r²SCAN ΔSCF on r²SCAN+rVV10 geometries run on hydroxylated m-HfO₂(1̄11) with terminal and bridging OH coverages of 2.3 and 2.3 nm⁻², Cl atom (in Cl5W; bonded to W; Cl-W 2.32 Å; one of 2 alike) of reacted WCl6 (split into Cl5W (on Hf and O) and Cl (on Hf)), surface concentration Γ = 0.76 nm⁻² (remark: not checked against measurements; other products may be lower; less sure, as electrons probably drifted into a level that the hole pulls down) finished: core-level Cl 2p3/2 binding-energy shift (relative to Cl bonded to W in gaseous WCl6) = -1.91 eV, final-state (screening) part of the Cl 2p3/2 shift (relative to Cl bonded to W in gaseous WCl6) = -0.87 eV
HSE06 ΔSCF on r²SCAN+rVV10 geometries run on amorphous SiO₂ surface with OH at an areal density of 4.1 nm⁻², Cl atom (bonded to Nb; Cl-Nb 2.33 Å; one of 4 alike) of intact adsorbed NbCl5, surface concentration Γ = 0.69 nm⁻² (remark: not checked against measurements; one small patch, and a learned potential made the glass; the surface is metastable, as it has a lower form) finished: core-level Cl 2p3/2 binding-energy shift (relative to Cl bonded to Nb in gaseous NbCl5, a mean over 5 such atoms) = -1.35 eV
r²SCAN ΔSCF on r²SCAN+rVV10 geometries run on pristine Pt(111), Cl atom (bonded to Mo, and to Pt of the surface; Cl-Mo 2.37 Å, Cl-surface Pt 2.53 Å) of intact adsorbed MoO2Cl2, surface concentration Γ = 0.94 nm⁻² (remark: not checked against measurements; partly dissociated, with a bond stretched by over 18%) finished: core-level Cl 2p3/2 binding-energy shift (relative to Cl bonded to Mo in gaseous MoO2Cl2, after adding the adsorbate-free surface's work function) = -2.61 eV, initial-state part of the Cl 2p3/2 shift (relative to Cl bonded to Mo in gaseous MoO2Cl2, after adding the adsorbate-free surface's work function) = 0.27 eV, final-state (screening) part of the Cl 2p3/2 shift (relative to Cl bonded to Mo in gaseous MoO2Cl2, after adding the adsorbate-free surface's work function) = -2.88 eV
PBEsol ΔSCF on r²SCAN+rVV10 geometries run on beta-Ga₂O₃ (010) (clean surface), Cl atom (bonded to O of the surface) of reacted Cl2 (split into Cl (on O) and Cl (on Ga)), surface concentration Γ = 0.73 nm⁻² (remark: not checked against measurements; the surface is metastable, as it has a lower form; other products may be lower; less sure, as electrons probably drifted into a level that the hole pulls down) finished: core-level Cl 2p3/2 binding-energy shift (relative to Cl bonded to Cl in gaseous Cl2) = -0.79 eV
r²SCAN ΔSCF on r²SCAN+rVV10 geometries run on fluorinated wurtzite ZnO(101̄0) (F coverage 11.9 nm⁻²), Cl atom (bonded to Si, and to Zn of the surface) of intact adsorbed SiMe3Cl, surface concentration Γ = 0.75 nm⁻² (remark: not checked against measurements; the surface is metastable, as it has a lower form; at best metastable, as a reacted form is lower; a bond of the surface opens) finished: core-level Cl 2p3/2 binding-energy shift (relative to Cl bonded to Si in gaseous SiMe3Cl) = 1.38 eV, initial-state part of the Cl 2p3/2 shift (relative to Cl bonded to Si in gaseous SiMe3Cl) = 2.53 eV, final-state (screening) part of the Cl 2p3/2 shift (relative to Cl bonded to Si in gaseous SiMe3Cl) = -1.15 eV